Calculated properties

[LDA] CdZnSSe (Pmm2): θD^el = 251.8 K
[BLYP] B2 AlRh (No. 221): θD^el = 425.4 K
[PET-MAD-S 1.6 (machine-learned potential)] orthorhombic AsGaInSb (No. 25): θD^el = 243.6 K
[GGA-PBEsol] cubic Fe₂TaTi (No. 225): θD^el = 385.1 K